Computed values

orthorhombic Zr4C2NO [Cmmm, #65]
functional: r2SCAN
density of states within about 0.4 eV of the Fermi level: 0.272 states/eV per atom
shear modulus (Hill average): 158.7 GPa
Young's modulus (Hill average): 388.5 GPa
energy of mixing from Zr4C3O and Zr4N3O in the Cmmm structure: -8.570 meV/atom
Poisson's ratio (Hill average): 0.224
longitudinal speed of sound in a polycrystal: 8.027 km/s